Compound; System; Theory; Remark; Result
ZrO2 with the monoclinic P21/c structure and 12.5% cationic substitution by Ge; stress-free, Zr28Ge4O64 SQS supercell, one configuration; r²SCAN+rVV10; the monoclinic phase is strongly distorted; "mean Bader charge of Ge 2.52 e; mean Bader charge of Zr 2.69 e; mean Bader charge of O -1.33 e"
ZrO2 with the monoclinic P21/c structure and 6.25% cationic substitution by Ge; epitaxially strained to the (001) plane of the polar phase at -1% biaxial strain, in its own lowest-energy orientation, single Zr30Ge2O64 SQS; r²SCAN+rVV10; -; "mean Bader charge of Ge 2.52 e; mean Bader charge of Zr 2.68 e; mean Bader charge of O -1.33 e"
antipolar orthorhombic ZrO2 (space group Pbca) with substitutional germanium at 3.12% of cation sites and charge-uncompensated vacancies at 3.12% of O sites; stress-free, Zr31GeO62 SQS supercell, one configuration; r²SCAN+rVV10; -; "mean Bader charge of Ge 0.45 e; mean Bader charge of Zr 2.67 e; mean Bader charge of O -1.34 e"
Hf0.5Zr0.5O2 with the monoclinic P21/c structure and 6.25% cationic substitution by Ge; epitaxially strained to the (001) plane of the polar phase at +3% biaxial strain, in its own lowest-energy orientation, single Hf15Zr15Ge2O64 SQS; r²SCAN+rVV10; -; "mean Bader charge of Ge 2.51 e; mean Bader charge of Hf 2.72 e; mean Bader charge of Zr 2.68 e; mean Bader charge of O -1.34 e"
O-deficient Ge-doped monoclinic Hf0.5Zr0.5O2 (P21/c), 6.25% of cations replaced by Ge and 3.12% of O sites vacant without charge compensation; stress-free, Hf15Zr15Ge2O62 SQS supercell, one configuration; r²SCAN+rVV10; -; "mean Bader charge of Ge 1.37 e; mean Bader charge of Hf 2.72 e; mean Bader charge of Zr 2.68 e; mean Bader charge of O -1.35 e"
Ge-substituted Pca2₁ ZrO2, 9.38% of cation sites; stress-free, Zr29Ge3O64 SQS supercell, one configuration; r²SCAN+rVV10; the polar phase is strongly distorted; "mean Bader charge of Ge 2.53 e; mean Bader charge of Zr 2.69 e; mean Bader charge of O -1.34 e"
antipolar orthorhombic (Pbca) ZrO2 doped with 3.12 cat.% Ge; stress-free, Zr31GeO64 SQS supercell, one configuration; r²SCAN+rVV10; -; "mean Bader charge of Ge 2.48 e; mean Bader charge of Zr 2.69 e; mean Bader charge of O -1.34 e"
tetragonal (P42/nmc) Hf0.5Zr0.5O2 with Ge on 9.38% of the cation sites; stress-free, one quasi-random Zr15Hf14Ge3O64 cell; r²SCAN+rVV10; -; "mean Bader charge of Ge 2.50 e; mean Bader charge of Hf 2.74 e; mean Bader charge of Zr 2.70 e; mean Bader charge of O -1.35 e"
Ge-substituted Pca2₁ Hf0.5Zr0.5O2, 6.25% of cation sites; stress-free, Hf15Zr15Ge2O64 SQS supercell, one configuration; r²SCAN+rVV10; -; "mean Bader charge of Ge 2.52 e; mean Bader charge of Hf 2.73 e; mean Bader charge of Zr 2.69 e; mean Bader charge of O -1.35 e"